Simulation summary

When a pair of neutral Ni and Sb atoms in vacuum (lowest electronic state found, relative to the separate atoms) is calculated with scalar-relativistic LDA (remark: not checked against measurements), the interatomic potential at 2.2 Å is -3.488 eV.